Simulation summary

transition-state theory on rev-vdW-DF2//r2SCAN+rVV10 run on amorphous SiO2 with 4.1 OH per nm², reaction C8H11O2Si* + H2O → C8H12O3Si + H* at a full inhibitor layer of trimethoxy(phenyl)silane (bound by SiPh(OMe)3 + H* → SiC8H11O2* + CH4O; 2.1 per nm²), 1.45 nm² cell, gas at 10 Pa (remark: r2SCAN+rVV10 missed its lab check on layers' densities and losses; one patch of a glass that a learned potential made; the slab has a lower form) finished: Arrhenius activation energy of desorption of the gaseous product (250 °C) = 0.71 eV, log10 of the rate constant of desorption of the gaseous product in s⁻¹ (250 °C) = 12.1
transition-state theory on HSE06-D3(BJ)//r2SCAN+rVV10 run on Mo(CO)6-treated amorphous HfO2 (6.7 OH/nm², Mo(CO)5 adsorbed, CO released), reaction Mo(CO)5* + H2 → Mo(CO)4(H2)* + CO, cell footprint 1.19 nm², gas pressure set to 10 Pa (remark: not checked against measurements; one patch of a glass that a learned potential made) finished: Arrhenius activation energy of desorption of the gaseous product (250 °C) = 0.35 eV, log10 of the rate constant of desorption of the gaseous product in s⁻¹ (250 °C) = 11.1
transition-state theory on optB88-vdW//r2SCAN+rVV10 run on a-Si3N4 surface bearing 4.3 NH2 groups and 4.3 NH groups per nm², reaction [C2H3O2]* + MoCp2H2 → H* + [C2H3O2]MoH(C5H5)2 (MoCp2H2 = bis(cyclopentadienyl)dihydridomolybdenum) at a full inhibitor layer of acetic acid (bound by AcOH + NH2* → C2H3O2* + NH3; 4.3 per nm²), less one molecule per cell,, cell footprint 1.16 nm², gas pressure set to 10 Pa (remark: not checked against measurements; its edge-sharing tetrahedra may be unusually reactive; one patch of a glass that a learned potential made; the slab has a lower form; with estimated vibrations) finished: Arrhenius activation energy of desorption of the gaseous product (250 °C) = 1.28 eV, log10 of the rate constant of desorption of the gaseous product in s⁻¹ (250 °C) = 7.3